Ag₂MgSnSe₄ (I4̄2m) by r²SCAN+rVV10 => ratio of bulk modulus to shear modulus 4.42, compressional wave velocity 3.60 km s⁻¹, speed of sound (transverse waves) 1.50 km s⁻¹, average sound speed v_avg 1.70 km s⁻¹, Debye temperature θ_D 169 K, minimum lattice thermal conductivity κ_min 0.41 W/(m K)
TaNi₂TeSe₂ (P2₁/m) by r²SCAN+rVV10 (remark: metallic, and in good metals electrons carry most of the heat) => ratio of bulk modulus to shear modulus 1.88, compressional wave velocity 2.85 km s⁻¹, speed of sound (transverse waves) 1.59 km s⁻¹, average sound speed v_avg 1.77 km s⁻¹, Debye temperature θ_D 191 K, minimum lattice thermal conductivity κ_min 0.44 W/(m K)
La₂CoGaBi (P4/mmm) by r²SCAN+rVV10 (remark: metallic, and in good metals electrons carry most of the heat) => ratio of bulk modulus to shear modulus 2.28, compressional wave velocity 3.66 km s⁻¹, speed of sound (transverse waves) 1.92 km s⁻¹, average sound speed v_avg 2.15 km s⁻¹, Debye temperature θ_D 217 K, minimum lattice thermal conductivity κ_min 0.48 W/(m K)
Ca5Co2N6 (C2/c) by r2SCAN => ratio of bulk modulus to shear modulus 1.96, compressional wave velocity 6.74 km s⁻¹, speed of sound (transverse waves) 3.72 km s⁻¹, average sound speed v_avg 4.14 km s⁻¹, Debye temperature θ_D 507 K, minimum lattice thermal conductivity κ_min 1.3 W/(m K)
Ba₂PdIn₂ (C2/m) by r2SCAN (remark: metallic, and in good metals electrons carry most of the heat) => ratio of bulk modulus to shear modulus 2.77, compressional wave velocity 2.74 km s⁻¹, speed of sound (transverse waves) 1.36 km s⁻¹, average sound speed v_avg 1.52 km s⁻¹, Debye temperature θ_D 141 K, minimum lattice thermal conductivity κ_min 0.29 W/(m K)
NiRh₆Ir₂ (P1̄) by r2SCAN (remark: metallic, and in good metals electrons carry most of the heat) => ratio of bulk modulus to shear modulus 2.20, compressional wave velocity 5.63 km s⁻¹, speed of sound (transverse waves) 3.00 km s⁻¹, average sound speed v_avg 3.35 km s⁻¹, Debye temperature θ_D 418 K, minimum lattice thermal conductivity κ_min 1.1 W/(m K)
C6H12CaO12Zn (C2/c) by r²SCAN+rVV10 => ratio of bulk modulus to shear modulus 2.15, compressional wave velocity 4.96 km s⁻¹, speed of sound (transverse waves) 2.66 km s⁻¹, average sound speed v_avg 2.97 km s⁻¹, Debye temperature θ_D 426 K, minimum lattice thermal conductivity κ_min 1.3 W/(m K)
Sc3AlGe2 (Immm) by r2SCAN (remark: metallic, and in good metals electrons carry most of the heat) => ratio of bulk modulus to shear modulus 1.43, compressional wave velocity 6.38 km s⁻¹, speed of sound (transverse waves) 3.84 km s⁻¹, average sound speed v_avg 4.25 km s⁻¹, Debye temperature θ_D 472 K, minimum lattice thermal conductivity κ_min 1.1 W/(m K)
Tutton salt Tl₂Ni(SeO₄)₂·6H₂O by r²SCAN+U => ratio of bulk modulus to shear modulus 3.04, compressional wave velocity 3.13 km s⁻¹, speed of sound (transverse waves) 1.50 km s⁻¹, average sound speed v_avg 1.69 km s⁻¹, Debye temperature θ_D 223 K, minimum lattice thermal conductivity κ_min 0.68 W/(m K)
CaYCuSe3 (P21/m) by r2SCAN => ratio of bulk modulus to shear modulus 2.15, compressional wave velocity 4.18 km s⁻¹, speed of sound (transverse waves) 2.24 km s⁻¹, average sound speed v_avg 2.50 km s⁻¹, Debye temperature θ_D 258 K, minimum lattice thermal conductivity κ_min 0.58 W/(m K)
Ba₃Rh₄Sn₄ (I4̄3m) by r2SCAN (remark: metallic, and in good metals electrons carry most of the heat) => ratio of bulk modulus to shear modulus 2.27, compressional wave velocity 3.98 km s⁻¹, speed of sound (transverse waves) 2.10 km s⁻¹, average sound speed v_avg 2.34 km s⁻¹, Debye temperature θ_D 237 K, minimum lattice thermal conductivity κ_min 0.52 W/(m K)
C₁₀H₁₀Br₂N₂O₃ (P1̄) by r²SCAN+rVV10 => ratio of bulk modulus to shear modulus 2.94, compressional wave velocity 2.90 km s⁻¹, speed of sound (transverse waves) 1.40 km s⁻¹, average sound speed v_avg 1.57 km s⁻¹, Debye temperature θ_D 212 K, minimum lattice thermal conductivity κ_min 0.65 W/(m K)